Ir2CuAl (P4mm) was studied in r2SCAN+rVV10, where its electronic density of states near the Fermi level (within about 0.2 eV) equals 0.712 states/eV per atom and its average Fermi velocity equals 3.680 10⁵ m/s.

α-SnS (Pnma) (+3% biaxial strain in the (001) plane, other dimensions held) was studied in PBEsol, where its lowest q = 0 optical phonon frequency ν_opt (minus sign if imaginary) equals 33.01 1/cm.

Within r2SCAN, CdSiF6 (R-3) is found to have a lowest q = 0 optical phonon frequency ν_opt (minus sign if imaginary) of 122.7 1/cm.

AlAuHf (No. 216) was studied in WC, where its CBM effective mass equals 0.31 m_0.

MgO6Rh2 (No. 162) was studied in PBEsol, where its lowest q = 0 optical phonon frequency ν_opt (minus sign if imaginary) equals 183.8 1/cm.

CaCo2Si2 (I4/mmm) (on the lattice of CaAg2Si2) was studied in LDA, where its electronic density of states near the Fermi level (within about 0.2 eV) equals 0.760 states/eV per atom, its spin polarization P close to the Fermi level equals 3.01 % and its maximum site-projected spin moment equals 0.350 μ_B.

Within HSE06, Ca2F2Na2SeTe (No. 99) is found to have a ΘD (elastic) of 260.1 K.

Within vdW-DF-cx, CdHg2Se5Zn2 (No. 119) (biaxial ε∥ = +2%, (001) plane) is found to have a theoretical direct band gap of 0.192 eV.